Simulation summary

PBEsol ΔSCF on r²SCAN+rVV10 geometries run on low-cristobalite SiO2(101) covered with NH2 at an areal density of 4.9 nm⁻², Br atom (no bond to the surface; accepting 2 H bonds from N) of reacted HBr (split into Br (with no bond to the surface) and H (on N)), coverage 0.61 per nm² (remark: not checked against measurements; one of several forms of this termination; the surface is metastable, as it has a lower form; other products may be lower) finished: Br 3d5/2 binding energy minus that of Br bonded to H in gaseous HBr = -5.82 eV
RPBE ΔSCF on r²SCAN+rVV10 geometries run on clean Ta(110), Br atom (bonded to 4 Ta of the surface) of reacted HBr (split into Br (on Ta) and H (on Ta)), coverage 0.81 per nm² (remark: not checked against measurements; other products may be lower) finished: BE(Br 3d5/2) + Φ(adsorbate-free surface) − BE(Br 3d5/2, Br bonded to H in HBr gas) = -2.54 eV